Simulation summary

Formula  Space group  Case  Method  Remark  Highest zone-center phonon frequency [cm-1]
Y2H2ClI3  No. 156  -  r2SCAN+D3(BJ)  without LO-TO splitting  998
Pd4Se  No. 114  -1% biaxial strain parallel to (001)  GGA-PBEsol  without LO-TO splitting  235
Sc2ZnAl3  No. 25  -  GGA-PBEsol  without LO-TO splitting  391
Ru2CuAl3  No. 65  lattice parameters set to Ru2AuAl3 values  GGA-PBEsol  without LO-TO splitting  358
LiIn3P2Se2  No. 115  -  MACE-MPA-0 (machine-learned potential)  without LO-TO splitting  331
Ga3AlSb4  No. 38  -  HSE06  without LO-TO splitting  327
Sc3RhZn2  P4/mmm  on the lattice of Y3RhZn2  r²SCAN  without LO-TO splitting  215
In3P2  No. 164  -  r²SCAN  without LO-TO splitting  220